First-principles data

Q: What does PBEsol give for LiBa2Sn6 (P-3m1)?
A: The density is 6.42 g/cm³, the energy above competing phases is 7 meV/atom and the states at Fermi level is 0.44 per eV per atom.

Task: estimate the r²SCAN result for GaAuCa (Pnma, orthorhombic).
Answer: density 8.02 g/cm³, energy above competing phases 8 meV/atom, cohesive energy 3.54 eV/atom and states at Fermi level 0.40 per eV per atom

Q: What does r²SCAN give for Zr4AlN2 (Cmcm)?
A: The density is 6.07 g/cm³, the cohesive energy is 6.40 eV/atom and the states at Fermi level is 0.46 per eV per atom.

Q: What does r2SCAN+D4 give for Ag7Pt5 (Pm, monoclinic)?
A: The density is 14.90 g/cm³, the energy above competing phases is 34 meV/atom and the states at Fermi level is 0.40 per eV per atom.

Task: estimate the r2SCAN+rVV10 result for zinc blende gallium(III) antimonide.
Answer: density 5.59 g/cm³, energy above competing phases -206 meV/atom and cohesive energy 3.12 eV/atom
In experiments on it, the density is 5.6137 g/cm³ (single crystal, 298 K) and the cohesive energy is 587 kJ/mol (heats of formation).

Q: What does PBEsol give for RuSn2 (I4/mcm)?
A: The density is 9.75 g/cm³, the energy above competing phases is 49 meV/atom and the states at Fermi level is 0.61 per eV per atom.

Task: estimate the r2SCAN+rVV10 result for perovskite GaHoO3.
Answer: density 8.74 g/cm³ and energy above competing phases 12 meV/atom

Task: estimate the r2SCAN+U result for V2Ga4O9 (C2/c, monoclinic).
Answer: density 5.89 g/cm³ and energy above competing phases 40 meV/atom

Task: estimate the r²SCAN result for In9Ag2Ca3 (Immm, orthorhombic).
Answer: density 6.51 g/cm³, energy above competing phases 18 meV/atom, cohesive energy 2.79 eV/atom and states at Fermi level 0.23 per eV per atom

Task: estimate the r2SCAN+U result for V3O4F2 (Pmn21, orthorhombic).
Answer: density 4.46 g/cm³ and energy above competing phases 16 meV/atom

Q: What does r2SCAN+rVV10 give for ordered AgTe0.5S0.5 (Cmc21, orthorhombic)?
A: The density is 6.43 g/cm³, the energy above competing phases is 70 meV/atom, the cohesive energy is 2.99 eV/atom and the states at Fermi level is 0.11 per eV per atom.

Task: estimate the r2SCAN+rVV10 result for LiSb4Te7 (P3m1, trigonal).
Answer: density 6.25 g/cm³, energy above competing phases 78 meV/atom, cohesive energy 2.70 eV/atom and states at Fermi level 0.43 per eV per atom